Simulation summary

PBEsol+D3(BJ) gives ZnSiN2(11-20) surface (space group R3m) (4.6-Å-thick slab) (remark: doubtful: it includes the strain energy of another functional's geometry) a surface energy per unit area of 2.11 J m⁻².
SevenNet-0 (machine-learned potential) gives ScCu2AlO4(11-20) surface (space group P-3m1) (7.5-Å-thick slab) a surface energy per unit area of 0.89 J m⁻².
PBEsol gives the Ga_Al defect in Au4Al (space group R-3m) (sublattice concentration 1/7) a substitutional energy of 0.54 eV.
PBEsol gives LiAgBi2O6 (space group R3) a DOS within ~0.4 eV of E_F of 0.401 states/eV per atom.